DFT-PBE gives cubic zirconium dihydride (remark: doubtful: the cell is unstable against strain in DFT) an elastic tensor component C11 of 88.26 GPa, an elastic tensor component C12 of 158.0 GPa and an elastic tensor component C44 of -33.09 GPa.